Ge, N–In defect pair (N_Ge–In_Ge), at the measured lattice, charge -1, spin 1/2, about C3v symmetry, nucleus: Ge with 4 Ge at 2.45 to 2.48 Å, 4.21 Å from the atom with the most spin, mean of 6 alike
functional: DD-PBE0 on HSE06 geometries
remark: the cell is far too small for this state; sensitive to the k-mesh; rough, as it's sensitive to the k-mesh; the isotropic part lacks core polarization
isotropic hyperfine coupling A_iso of the ⁷³Ge nucleus: -20.3 MHz
b(⁷³Ge) (hyperfine tensor with A∥ = a + 2b): -0.52 MHz